Calculated properties

[LDA] GeBiGaS₄ in I4̄m2: volume = 20.6 Å³ per atom